DFT results

Compound  Symmetry  Case  Theory  Remark  Result
yttrium scandium indium nitride (YScIn$_2$N$_4$)  #160  ε_[0001] = -1%, uniaxial  PET-OMat-S (machine-learned potential)  -  mean atomic volume 13.0 Å3/atom
FeTi  R-3m  -  PBEsol  -  B$_0$ 211 GPa
Ir2PdPtO8  Immm  -  PBEsol  -  ΔH$_f$ -0.69 eV per atom
TaNbAg$_3$ intermetallic  #63  -  AM05  doubtful  density of states within about 0.2 eV of the Fermi energy 0.874 states/eV per atom
Ti$_3$IrCuIn$_3$ intermetallic  #174  -  HSE06  -  ΔH$_f$ -0.39 eV per atom
WRu$_2$Ir intermetallic  #40  -  r²SCAN  -  density of states within about 0.2 eV of the Fermi energy 0.588 states/eV per atom
DyWO4  Cmmm  -  PBEsol  doubtful: the cells may be in different spin or electronic states, so their differences needn't come from the stated change  density of states within about 0.2 eV of the Fermi energy 1.328 states/eV per atom
MgCu$_2$GeTe$_4$  #82  -  mBEEF  -  mean atomic volume 28.3 Å3/atom